{"formula": "tetragonal LiCuS (lithium copper sulfide)", "sg": "P-42m, no. 111", "xc": "r2SCAN", "electron effective mass [electron masses]": 0.19}
{"formula": "monoclinic NaCrSi3O8", "sg": "Pc, no. 7", "xc": "r2SCAN", "magnetic moment [μB per atom]": 0.2}